Computed values

With transition-state theory on rev-vdW-DF2//r2SCAN+rVV10, we obtain for the reaction H* + H* → H2(g) (recombinative desorption) at neighbouring atoms of two dimers in one row (Si-H and Si-H) on otherwise clean Si(001)-2×1, strained by −3.0% in its plane (2.22 nm² cell) (remark: r2SCAN+rVV10 missed its lab check on barriers; a state with two lone dangling bonds may have a lower, spin-polarized form) a log10(k/s⁻¹) at 400 °C of 1.7, a log10(k/s⁻¹) at 600 °C of 4.4, a log10(k/s⁻¹) at 800 °C of 6.1 and a log10(k/s⁻¹) at 1000 °C of 7.2.

With harmonic transition-state theory on rev-vdW-DF2, we obtain for the elementary step CNH* → NH* + C* on CoSi(100) with mixed Co/Si termination (remark: this method missed its lab check on barriers) a log10 of the forward rate coefficient in s⁻¹ at 200 °C of -8.7, a log10 of the forward rate coefficient in s⁻¹ at 300 °C of -5.3 and a log10 of the forward rate coefficient in s⁻¹ at 400 °C of -2.9.

Calculations on AlHCl* → AlH* + Cl* on Al/Rh-terminated RhAl(110) with optB88-vdW//rev-vdW-DF2 (remark: this method puts whole depositions too far uphill; a bond is so stretched that an adsorbate may be little more than its pieces) yield a reaction energy with each species adsorbed separately of 0.64 eV.

With ωB97M-V/SMD//B3LYP-D4, we obtain for the wet-etch step in which aqueous NH<sub>2</sub>OH, reacting through its O, breaks the Ge-O bond of Ge(OH)<sub>3</sub>-OGe(OH)<sub>3</sub> (cluster model for GeO<sub>2</sub>) (3 further explicit waters, etchant at 1 mol/L, associative path) (remark: this method missed its lab check; the change with temperature is unreliable) a ΔG‡(80 °C, largest rise from reactants or any earlier minimum) of 65.9 kJ/mol and a base-10 logarithm of the per-bond Eyring rate in s⁻¹ at 80 °C and an etchant concentration of 1 mol L⁻¹ of 3.1.

Calculations on the reactant-side complex (MoO<sub>2</sub>Br<sub>2</sub> + SiH<sub>3</sub>OH → MoO<sub>2</sub>(OSiH<sub>3</sub>)Br + HBr, gas phase) (singlet; second reactant: a molecular model of a lone silanol, in its smallest model; surface modeled: silica) with ωB97X-D3(BJ) yield a scissile Mo–Br bond distance of 2.45 Å, a Mayer bond order (MBO) of the Mo–Br bond cleaved during the reaction of 0.93, a scissile H–O bond distance of 0.97 Å, a Mayer bond order (MBO) of the H–O bond cleaved during the reaction of 0.92, a separation of the molybdenum and oxygen atoms between which the reaction forms a bond of 2.38 Å and a Mo-O Mayer bond order (bond formed by the reaction) of 0.21.

Calculations on the P-4m2 phase of Si<sub>3</sub>Ge in which nitrogen substitutes for 4.17% of the silicon atoms (1.5×10²¹ dopants per cm³) (ordered alloy, periodic array of neutral dopants, site beside 4 Si, at the undoped r2SCAN lattice, site symmetry m, no spin-orbit coupling) with HSE06 on r2SCAN geometries (remark: not checked against measurements; another form is close in energy, and other methods may prefer it) yield a total magnetic moment per dopant of 1 μ_B, a site-projected magnetic moment of N of 0.05 μ_B and a magnetic moment on the atoms neighboring N of 0.23 μ_B.

With B2GP-PLYP-D3(BJ)//ωB97X-D3(BJ), we obtain for e + BCl<sub>2</sub>(OSiH<sub>3</sub>) → Cl + BCl(OSiH<sub>3</sub>)+ + 2e (dissociative ionization, gas phase) (remark: not checked against measurements) a 0 K thermochemical threshold energy of 11.39 eV.

With harmonic transition-state theory on r2SCAN+rVV10//rev-vdW-DF2, we obtain for the reaction Mo(CH2CHCH2)4* + H* → Mo(CH2CHCH2)3* + CH3CHCH2* on Mo(110) (remark: the same calculation in rev-vdW-DF2 missed its lab check on barriers; a lower path, on which other bonds change too, may exist; only an estimate, as no saddle converged; further bonds break past the saddle) a log10 of the forward reaction rate per site in s⁻¹ at unit coverages and 200 °C of -4.3, a log10 of the forward reaction rate per site in s⁻¹ at unit coverages and 300 °C of -1.0, a log10 of the forward reaction rate per site in s⁻¹ at unit coverages and 400 °C of 1.3 and a log10 k<sub>b</sub> (s⁻¹ per site, unit coverages) at 300 °C of -34.4.

Calculations on an O atom (bonded to 3 Ga; 2.55 Å from the defect) at interstitial H (charge -1; as a hydroxyl; nearest metals In at 2.7 Å, In at 2.8 Å, In at 2.9 Å, Ga at 2.9 Å and Ga at 2.9 Å) in amorphous In-Ga-Zn-O (In:Ga:Zn = 2:1:1) with LAK on r2SCAN geometries (remark: such values missed their lab check; a learned potential made the glass; metals trap two of the electrons, and in HSE06 such forms are almost never as stable as charge +1; includes a lasting rearrangement of the glass; the sign means little, as η is near 1) yield an electric quadrupole coupling constant C_Q of the O-17 nucleus of 4.25 MHz.

Calculations on the gas-phase reaction WBr3 → WBr2 + Br with r2SCAN-D4//PBE0-D3(BJ) (remark: not checked against measurements; a ground state's spin is unsure) yield a molar reaction enthalpy at 298 K of 370.9 kJ/mol.

Calculations on gaseous BCl3(PMe3) (name: trichloro(trimethylphosphine)boron) with binary-encounter-Bethe (BEB) theory on Hartree-Fock orbitals with an ωB97M-V threshold (remark: not checked against measurements) yield a total electron-impact ionization cross section at 10 eV of 0.0479 Å², a total electron-impact ionization cross section at 12 eV of 0.606 Å², a total electron-impact ionization cross section at 15 eV of 2.80 Å², a total electron-impact ionization cross section at 20 eV of 7.91 Å², a total electron-impact ionization cross section at 30 eV of 15.4 Å² and a total electron-impact ionization cross section at 50 eV of 21.5 Å².

Calculations on an O atom (bonded to 1 In, 1 Ga and 1 Zn at 1.88 to 2.13 Å) in InGaZnO<sub>4</sub> quenched into the amorphous state at 270 K ps⁻¹ (defect-free, quenched sample 8) with LAK on r2SCAN geometries (remark: such values missed their lab check; a learned potential made the glass) yield an electric quadrupole coupling constant C_Q of the O-17 nucleus of 4.20 MHz.

Calculations on the reaction Ru(EtCp)2(g) + 14 O2(g) → Ru(s) + 14 CO2(g) + 9 H2(g) with r2SCAN+rVV10//rev-vdW-DF2 (remark: this method missed its lab check, putting depositions too far uphill) yield a ΔE<sub>elec</sub> of reaction of -52.86 eV, a Δ<sub>r</sub>G at 200 °C, p<sub>i</sub> = 1 bar for every gas of -58.43 eV, a Δ<sub>r</sub>G at 300 °C, p<sub>i</sub> = 1 bar for every gas of -59.33 eV and a Δ<sub>r</sub>G at 400 °C, p<sub>i</sub> = 1 bar for every gas of -60.26 eV.

With r2SCAN on HSE06 geometries, we obtain for a N–vacancy defect pair (N<sub>C</sub>–Vac<sub>Si</sub>) in 4H-silicon carbide (P6<sub>3</sub>mc) (4H polytype, charge -1, spin 1, on the hexagonal site of C and the quasi-cubic site of Si, about Cs symmetry, nucleus: Si with 4 C at 1.82 to 1.92 Å, 3.67 Å from the atom with the most spin) (remark: the isotropic part lacks core polarization) an isotropic hyperfine constant a(²⁹Si) of 11.1 MHz and an axial component b of the ²⁹Si hyperfine tensor (A∥ = a + 2b) of 0.09 MHz.

With r2SCAN+rVV10, we obtain for P42/nmc-phase ZrO<sub>2</sub> with 6.25% Si cation substitution and uncompensated vacancies on 3.12% of the O sites (stress-free, one quasi-random Zr30Si2O62 cell) an effective coordination number (ECN) of Si of 4.0, a mean Si bond length of 1.673 Å, an effective coordination number (ECN) of Zr of 6.4, a mean Zr bond length of 2.146 Å, an effective coordination number (ECN) of O of 3.0 and a mean O bond length of 2.080 Å.

Calculations on e + SiH<sub>2</sub>(OSiH<sub>3</sub>) → H + SiH(OSiH<sub>3</sub>)+ + 2e (dissociative ionization, gas phase) with r2SCAN-D4//ωB97X-D3(BJ) (remark: not checked against measurements) yield a 0 K thermochemical threshold energy of 10.82 eV.

With r²SCAN, we obtain for a C–Hf defect pair (C<sub>Si</sub>–Hf<sub>Si</sub>) in α-quartz silica (P3<sub>2</sub>21) (charge 0, C1 symmetry, local vibrational mode: the 3rd highest of 5, in a phonon gap) (remark: its lab check passed, but had no case like this; the structure may be metastable in r2SCAN) a harm. freq. of 964 cm⁻¹ and a harmonic frequency with ¹³C substituted for ¹²C at the defect C atom of 950 cm⁻¹.

Calculations on the short-circuited Ag/PbZr<sub>0.5</sub>Ti<sub>0.5</sub>O<sub>3</sub>/Ag heterostructure (tetragonal P4mm film, all layers (001)-oriented) (17 cation planes thick, ending in PbO, ordered alloy, fcc Ag strained to fit the film, single domain) with RPBE on r2SCAN+rVV10 geometries (remark: the same calculation in HSE06 missed its lab check; an interface reacted) yield a conduction-band offset from the electrode Fermi level (P away from the interface) of 1.35 eV, a conduction-band offset from the electrode Fermi level (P toward the interface) of 0.99 eV, a hole barrier height for polarization directed away from the interface of 1.13 eV and a hole Schottky barrier height with polarization pointing toward the interface of 1.49 eV.

Calculations on CH<sub>2</sub>FCHF<sub>2</sub> → CH<sub>2</sub>FCHF + F (gas phase) (parent molecule: 1,1,2-trifluoroethane) with CCSD(T)//ωB97X-D3(BJ) (remark: not checked against measurements) yield a dissociation energy at 0 K of 5.07 eV.

With r2SCAN-D4//PBE0-D3(BJ), we obtain for the gas-phase reaction Ti(OtBu)4 → Ti(OH)(OtBu)3 + Me2C=CH2 (remark: not checked against measurements) an enthalpy change of the reaction at 298 K of 78.9 kJ/mol.

With r2SCAN ΔSCF on r2SCAN+rVV10 geometries, we obtain for an F atom (bonded to Si; F-Si 1.69 Å; one of 3 alike) of intact adsorbed SiF4 on amorphous Al2O3 with 7.2 OH per nm² (coverage 0.90 per nm²) (remark: its lab check passed, but had no case like this; one small patch, and a learned potential made the glass; the surface is metastable, as it has a lower form; a bond of the surface opens) a F 1s BE (vs. E<sub>vac</sub> of the adsorbate-free surface, one-point calibration to experiment) of 691.16 eV.

Calculations on the Cl-loss channel forming IrF<sub>2</sub>⁻ in DEA to gaseous IrF<sub>2</sub>Cl with B2GP-PLYP-D3(BJ)//ωB97X-D3(BJ) (remark: not checked against measurements) yield a 0 K thermochemical threshold energy of -0.22 eV.

With one-shot HSE06 on r2SCAN+rVV10 orbitals and geometries, we obtain for a free-standing (-101) film of 4 cation layers cut from monoclinic (P21/c) ZrO2 (bare) (remark: not checked against measurements; the film left that phase as it relaxed, and what it became depends on the search; the k-mesh can miss a band edge) a mean IE of the two faces of 7.36 eV, a χ (mean of both faces) of 1.91 eV and a calculated band gap E<sub>g</sub> (counting any surface states) of 5.5 eV.

Calculations on CH<sub>3</sub>Cl* → CH<sub>3</sub>* + Cl* on N/Ti-terminated TiN(100) with RPBE//rev-vdW-DF2 (remark: a structure isn't fully relaxed) yield an E<sub>TS</sub> − E(gas-phase reactant) of 0.53 eV.